Computed values

amorphous Si3N4 with 4.3 × 10¹⁴ F/cm² and 4.3 × 10¹⁴ NH/cm², etch step H(g) → H (on the site's neighbour N), with the surface's Si-N parted (the first reaction of H• near the Si-N back bond of (*N)2SiF2; once the site has reacted with 1 HF), near the site: one N that starts bonded to Si at 1.72, Si at 1.74 and Si at 1.77 Å, 1.16 nm² cell | r²SCAN+rVV10 (remark: its edge-sharing tetrahedra may be unusually reactive; one patch of a glass that a learned potential made; one site of one small amorphous model; the surface is metastable, as it has a lower form) | newly formed N–H bond distance in the product state: 1.01 Å
GaN(10-10) passivated with a single OH on every outermost Ga and a single H on every outermost N, etch step *NH + HF(g) → F (on 1 Ga) + *NH-H (HF splitting its H-F bond), cell area 0.99 nm² | r²SCAN+rVV10 | newly formed N–H bond distance in the product state: 1.03 Å